Calculated properties

TaNb3Fe2B4 [Amm2]
functional: r2SCAN meta-GGA
mean atomic volume: 11.4 A^3/atom

NbN2 [P21/c]
functional: r2SCAN meta-GGA
calculated E_gap: 0.00 eV

NiAuF4 [P-1]
functional: r2SCAN+U
calculated direct band gap: 1.70 eV

TlCaSiF7 [Cmcm]
functional: r2SCAN meta-GGA
mean atomic volume: 16.5 A^3/atom

RbCuCoF7 [Pc]
functional: r2SCAN+U
mean atomic volume: 13.5 A^3/atom

Gd2AlGe2H [P4/mbm]
functional: r2SCAN meta-GGA
maximum local magnetic moment: 7.04 Bohr magnetons
magnetic polarization J: 0.00 T
magnitude of the spin polarisation P at the Fermi energy: 0.0 %
ferromagnetic stabilization energy relative to the lowest competing magnetic order: -57.7 meV per magnetic atom

sulvanite-type Cu3NbTe4 [P-43m]
functional: HSE06 hybrid DFT
calculated E_gap: 0.45 eV

Cs2CrP2 [P4_2/m]
functional: r2SCAN+rVV10
calculated direct band gap: 0.38 eV

Ba2Mn3Sb2O2 [I4/mmm]
functional: r2SCAN meta-GGA
mean atomic volume: 21.9 A^3/atom

La2MgReO6 [P2_1/c]
functional: r2SCAN meta-GGA
formation energy per atom: -2.96 eV atom⁻¹

Na2ZrF6 [Fddd]
functional: r2SCAN meta-GGA
formation energy per atom: -3.61 eV atom⁻¹

FeCoRhSi [F-43m]
functional: r2SCAN meta-GGA
magnetic moment: 1.40 Bohr magnetons per atom